r2SCAN+rVV10 run on Y single atom + V_S(top) + V_S(bottom), nearest pair, in free-standing 1T-PtS2 monolayer, saddle-point geometry for through-sheet diffusion finished: magnitude of z relative to the sheet midplane = 1.26 Å, Bader charge on the Y atom = 1.91 e, Hirshfeld atomic spin moment, Y = 0.05 μ_B, spin moment of the whole cell (N↑ − N↓) = 1 μ_B, d_min(Y–S) = 2.60 Å, d_min(Y–Pt) = 2.73 Å
r2SCAN molecular dynamics run on SH/H co-terminated Ge(100)-(2×1), one of each per dimer, SH aligned on one side of the row, recoil ejection of GeH from the surface, single trajectory, recoil energy 7.901 eV, whole GeH group kicked along the outward surface normal, 3 Ge–Ge bonds to the surface, group's Ge atom 2.34 Å below the topmost atom, 1.28 nm² cell, 0 K finished: normal translational energy of GeH at t = 13.06 fs = 6.85 eV, normal translational energy of GeH at t = 23.64 fs = 5.29 eV, normal translational energy of GeH at t = 39.04 fs = 3.40 eV, normal translational energy of GeH at t = 56.64 fs = 2.57 eV, normal translational energy of GeH at t = 77.33 fs = 2.08 eV, normal translational energy of GeH at t = 99.96 fs = 1.58 eV
r2SCAN with HSE06 band edges run on MgZn3Se4 (space group P-43m), W on Zn's site, an ordered alloy (remark: spin-orbit coupling matters here, and is left out; less sure for a partly filled d or f shell; the host's gap may be too narrow) finished: (+2/+1) defect level above the top of the valence band = 1.38 eV, (+2/+1) defect level below the bottom of the conduction band = 1.26 eV
HSE06 on r2SCAN geometries (VASP) run on C (carbon) (space group Fd-3m), Te substituting for C at an intrinsic stacking fault (ISF) on (111), q = 0, with respect to the same defect in the bulk (remark: not checked against measurements; a lower structure may be missing) finished: site energy at 0.3 Å from the fault center (hexagonal stacking) = -1.113 eV, site energy at 1.8 Å from the fault center (hexagonal stacking) = -0.390 eV
HSE run on substitutional Sb at the Si site near the interface between SiO2 and the polar faces of 4H-SiC, SiC side of interface 2 between C-face 4H-SiC(000-1) and SiO2, depth 1.3 Å, site with bonds to 4 C (remark: one site in one model) finished: net spin polarization N↑ − N↓ in charge state -1 = 0.00 μ_B, nearest-neighbour distance of the Sb atom (Sb–C), q = -1 = 2.048 Å, atomic charge of Sb in the intrinsic atomic orbital basis, charge state -1 = 1.49 e
r²SCAN run on perfect crystal of CsCl-type NiAl, minimal cell that admits no slip, under tension along the (112) plane normal at 0 K, no transverse strain or shear, positive stress means tension finished: tensile stress at 18% strain = 28.2 GPa, tensile stress at 21% strain = 29.3 GPa, tensile stress at 24% strain = 29.7 GPa, tensile stress at 25.5% strain = 29.7 GPa, tensile stress at 26.25% strain = 29.7 GPa, tensile stress at 27% strain = 29.6 GPa
LAK on r2SCAN geometries run on amorphous In-Zn oxide (In:Zn = 1:5), O atom (bonded to 4 Zn; to 1 In and 3 Zn without the defect; 2.93 Å from the defect) at an O vacancy with one H 4.0 Å away (charge -1; as H on metal; the missing O was bonded to 4 Zn; the metals nearest to the vacant site are In at 1.9 Å, Zn at 2.0 Å, Zn at 2.0 Å, Zn at 2.0 Å and In at 3.2 Å) (remark: such values missed their lab check; a learned potential made the glass; it may ionize in a larger cell; metals trap two of the electrons, and in HSE06 such forms are almost never as stable as charge +1) finished: nuclear quadrupole coupling constant C_Q of ¹⁷O = -1.65 MHz
r2SCAN+rVV10//rev-vdW-DF2 run on the reaction Ir(hfac)(CO)2(g) + CH3OH(g) + 7/2 O2(g) → Ir(s) + 3 CF2O(g) + 3 CO2(g) + 2 CO(g) + 3/2 H2(g) + H2O(g), hfac: hexafluoroacetylacetonate (remark: this method missed its lab check, putting depositions too far uphill) finished: electronic reaction energy ΔEr = -12.07 eV, Gibbs free energy of reaction at 200 °C and 1 bar partial pressure of each gas = -15.96 eV, Gibbs free energy of reaction at 300 °C and 1 bar partial pressure of each gas = -16.68 eV, Gibbs free energy of reaction at 400 °C and 1 bar partial pressure of each gas = -17.39 eV
r2SCAN + Kubo-Greenwood on PBEsol geometries run on NiSi (nickel monosilicide) (space group Pnma), tungsten atoms randomly occupying nickel lattice sites, Ni-site fraction 6%, overall site fraction 3.1/100, no phonons, direction-averaged finished: residual electrical resistivity = 74.8 uOhm cm, specific residual resistivity of the defects ρ0/c = 24 μΩ cm per % of sites
RPBE run on the Si vacancy on Ca/Si-terminated R-3m CaSi2(10-11), ideal cut, lowest-energy termination (remark: the same calculation in r2SCAN missed its lab check on pure metals' adatoms; a lower path may exist; may depend on the cell's size; may not be converged with the cell's size; uses lower magnetic states in which it wasn't relaxed; this ideal face wouldn't be stable in equilibrium) finished: Em⊥, migration barrier perpendicular to the [010] direction = 2.60 eV, sum of formation and migration energies for diffusion across [010], stoichiometric composition at 300 °C = 3.05 eV
HISS run on α-aluminum oxide, manganese-on-aluminum substitution, total spin moment of 3 μB in the +1 charge state and 4 μB in the 0 charge state (remark: a lower electronic state was found; such values missed their lab check) finished: PL FWHM (0 K, hole capture, initial charge 0) = 0.76 eV
HSE run on 4H-silicon carbide, pair made of a native carbon interstitial and a vanadium-on-silicon substitution, 4H polytype, charge 0, spin 1/2, on the quasi-cubic site of Si, about Cs symmetry, nucleus: Si with 4 C at 1.84 to 1.90 Å, 3.13 Å from the atom with the most spin, mean of 2 alike finished: net unpaired spin inside the atomic Voronoi polyhedron = 0.003 electrons, local s-channel spin population (PAW-sphere projection) = 0.002 electrons, atomic p spin population ρp (PAW sphere) = 0.002 electrons
RPBE//rev-vdW-DF2 run on decomposition of Co(CO)3(NO)* to Co(CO)3* + NO* on CH3-covered Co/Si-terminated CoSi(100) at 5.1 CH3/nm², surface cell area 1.17 nm² (remark: the barrier may be too high, as the path starts above the reactants' lowest state; the saddle has no imaginary mode on a rigid slab; the surface itself rearranges; the layer rearranges into a higher form than its reference, and a lower one may exist; any barrier to entering the layer is left out; further bonds break past the saddle) finished: transition-state level on the energy profile, with the gas-phase reactant as zero = 0.64 eV
dielectric-dependent range-separated hybrid r2SCAN run on arsenic adatom on a free-standing trigonal-prismatic (2H) MoS2 monolayer finished: q at EF = E_VBM + Eg/2 = 0.00 e, maximum stable charge state = 1 e, most negative thermodynamically stable charge = -1 e
r²SCAN run on O vacancy with 2 neighboring O replaced by 2 N, near the a-SiO2/a-InGaZnO4 interface, a-InGaZnO4 side of interface 2, d = 0.7 Å (remark: one site in one model; its depth differs with its charge; the same calculation in HSE06 missed its lab check) finished: (+2/+1) charge transition level above the a-InGaZnO4 VBM = 0.18 eV
HSE run on SiO2 film on a relaxed Si0.75Ge0.25(001) substrate, Ge atom (bonded to 2 Si at 2.34 to 2.42 Å and 1 Ge at 2.40 Å; 0.0 Å from the defect's centre; 1.8 Å into the Si0.75Ge0.25 from the interface) at a Ge dangling bond (backed by two Si and one Ge) (charge +1; 1.8 Å into the Si0.75Ge0.25 from the interface) in a stack (remark: one small model of the interface; the alloy is an ordered stand-in) finished: germanium partial atomic charge (IAO scheme, ground state) = 0.22 e